{"compound": "Zn3Al2Te6", "space_group": "C2, monoclinic", "system": "temperature: 300", "method": "Boltzmann equation in r2SCAN+rVV10", "κ_l,avg (300 K, phonon BTE, r2SCAN) [W/(m·K)]": 5.97, "minimum over directions of the lattice thermal conductivity κ_l at 300 K from r2SCAN Boltzmann transport [W/(m·K)]": 5.18, "lattice thermal conductivity anisotropy ratio κ_max/κ_min at 300 K (BTE, r2SCAN)": 1.25, "average phonon broadening relative to mode frequency at 300 K from the BTE with the r2SCAN functional [%]": 0.90, "fractional contribution of intermode tunnelling to κ_ph at T = 300 K from the phonon Boltzmann equation in r2SCAN [%]": 1.09}
{"compound": "hexagonal Fe3Sn", "system": "temperature: 300", "method": "Boltzmann equation in r2SCAN", "remark": "without scattering by electrons or spins; metallic, and in good metals electrons carry most of the heat; the lattice part leaves out scattering by electrons, so may be too high", "κ_l,avg (300 K, phonon BTE, r2SCAN) [W/(m·K)]": 2.36, "minimum over directions of the lattice thermal conductivity κ_l at 300 K from r2SCAN Boltzmann transport [W/(m·K)]": 1.96, "lattice thermal conductivity anisotropy ratio κ_max/κ_min at 300 K (BTE, r2SCAN)": 1.60}
{"compound": "Ge2Te3", "space_group": "C2/m, monoclinic", "system": "temperature: 300", "method": "Boltzmann equation in r2SCAN+rVV10", "κ_l,avg (300 K, phonon BTE, r2SCAN) [W/(m·K)]": 0.54, "minimum over directions of the lattice thermal conductivity κ_l at 300 K from r2SCAN Boltzmann transport [W/(m·K)]": 0.32, "lattice thermal conductivity anisotropy κ_max/κ_min at 300 K (dispersion-corrected r2SCAN)": 2.01, "average frequency-normalised phonon broadening at 300 K from r2SCAN including dispersion interactions [%]": 2.8, "fractional contribution of intermode tunnelling to κ_ph at T = 300 K from the phonon Boltzmann equation in r2SCAN [%]": 12.97}
{"compound": "Mg5Te4S", "space_group": "I-4", "system": "temperature: 300", "method": "Boltzmann equation in r2SCAN+rVV10", "κ_l,avg (300 K, phonon BTE, r2SCAN) [W/(m·K)]": 7.72, "minimum over directions of the lattice thermal conductivity κ_l at 300 K from r2SCAN Boltzmann transport [W/(m·K)]": 7.05, "lattice thermal conductivity anisotropy ratio κ_max/κ_min at 300 K (BTE, r2SCAN)": 1.14, "average phonon broadening relative to mode frequency at 300 K from the BTE with the r2SCAN functional [%]": 0.89, "fractional contribution of intermode tunnelling to κ_ph at T = 300 K from the phonon Boltzmann equation in r2SCAN [%]": 0.95}